* double perovskite Sr2AlTaO6 (space group Fm-3m): mBJ (remark: doubtful) harmonic mean of the directional hole effective masses 1.299 m_e
* Mg$_2$ScBiO$_6$ (space group R3): mBJ (remark: doubtful) harmonic mean of the directional hole effective masses 3.131 m_e
* MgSe (space group R$\bar{3}$m): r²SCAN+D3(BJ) harmonic mean of the directional hole effective masses 0.919 m_e
* AlB$_6$As$_7$ (space group R3): GFN1-xTB (tight binding) harmonic mean of the directional hole effective masses 0.200 m_e, VRH shear modulus G 98.85 GPa, Hill-averaged Young's modulus 239.2 GPa, elastic stiffness constant C$_{11}$ 279.2 GPa, elastic stiffness constant C$_{12}$ 68.96 GPa
* ZrTiSnS$_6$ (space group R3): r²SCAN+D3(BJ) harmonic mean of the directional hole effective masses 0.762 m_e
* Ga4Al3As7 (space group R3): vdW-DF-C09 (remark: doubtful: the result may owe much to the strain of another method's geometry) harmonic mean of the directional hole effective masses 0.151 m_e
* Cs2VF2I4 (space group I4/mmm): BEEF-vdW harmonic mean of the directional hole effective masses 1.089 m_e, largest on-site spin moment 0.996 μ_B
* Mo4SSe3Te4 (space group Cm), +2.4% shear strain between [010] and [100]: revTPSS harmonic mean of the directional hole effective masses 1.713 m_e
* SrB$_2$PtO$_6$ (space group R$\bar{3}$), biaxial ε$_∥$ = -1.2%, (0001) plane: DFT (r2SCAN) harmonic mean of the directional hole effective masses 2.297 m_e, strain energy 2.532 meV/atom, average of the two in-plane principal stresses (tension taken as positive) -2.709 GPa
* vacancy-ordered double perovskite Cs$_2$PtI$_6$, biaxial ε$_∥$ = -0.75%, (111) plane: DFT (r2SCAN) (remark: doubtful) harmonic mean of the directional hole effective masses 0.895 m_e
* Zn2Sc3AlO8 (space group R-3m), on the lattice of Zn2Ga3AlO8: DFT (LDA) harmonic mean of the directional hole effective masses 0.915 m_e
* phenacite-type Ge$_3$N$_4$, biaxial ε$_∥$ = +3%, (11$\bar{2}$0) plane: DFT (r2SCAN) harmonic mean of the directional hole effective masses 1.446 m_e, strain energy 23.46 meV/atom, average of the two in-plane principal stresses (tension taken as positive) 10.05 GPa